Computed values

crystal  space group  functional  computed E_gap [eV]
CuScOS  R-3m  HSE06  2.30